Computed values

TaSeBr (C2/m) by isotropic Eliashberg theory in PBEsol → superconducting temperature by isotropic Eliashberg theory 1.7 K